DFT results

| Compound | Space group | Functional | Computed band gap [eV] |
|---|---|---|---|
| GdCu5In | Pnma | r2SCAN | 0.0 |
| monazite-type CaSO4 | - | r2SCAN | 7.0 |